Computed values

1. tetragonal AgZn2InTe4 (I-42m), Cd at the In position (Cd_In), site fraction 1/4: DD-RSH-CAM calculated widest DOS gap near the Fermi level E_F 1.248 eV, largest local spin magnetic moment μ_spin 0.099 μB
2. cubic MnRuNiGa (F-43m), (110) facet, 8.3 Å thick film: DFT (r2SCAN) γ_surf 2.04 J/m²
3. monoclinic YNiF5 (C2/c): DFT (PBEsol) (remark: not the ground state) Debye temperature from elastic constants 418.9 K
4. tetragonal ScNbSi (P4/nmm), neutral vacancy on the Sc sublattice (V_Sc), pure-element reservoirs, 24-atom supercell: DFT (PBEsol) formation energy 3.71 eV
5. orthorhombic Sc2WBiO8 (Cmmm), S at the O position (S_O) (next to 2 Sc and 1 W), site fraction 1/16: mBEEF density of states within about 0.4 eV of the Fermi energy 0.236 states/eV per atom
6. SrCuGa2Al (I-4m2), (100) surface, 6.3 Å film: MS-B86bl electron work function 3.36 eV
7. rhombohedral LaYAsSb (R3m): PET-OMat-S (machine-learned potential) atomic volume 29.7 Å^3/atom
8. monoclinic ordered Ga0.6Al0.4Sb (C2), (100) facet, 4.8 Å thick film: DFT (r2SCAN) γ_surf 0.90 J/m²